monoclinic HfO₂ (1̄11) surface after fluorination (18.3 × 10¹⁴ F atoms/cm²), surface Hf atom (bonded to 4 F and O, and to 2 N of the adsorbate; 0.3 Å above the adsorbate-free surface's top heavy atom) beside intact adsorbed Sn(NMe2)4, coverage 0.76 per nm² by r²SCAN+rVV10 (remark: the surface is metastable, as it has a lower form; a bond of the surface opens) => shortest bond length Hf-F 1.95 Å, longest bond length Hf-F 2.15 Å, bond length Hf-O 2.10 Å, shortest bond length Hf-N (to the adsorbate) 2.26 Å, longest bond length Hf-N (to the adsorbate) 2.38 Å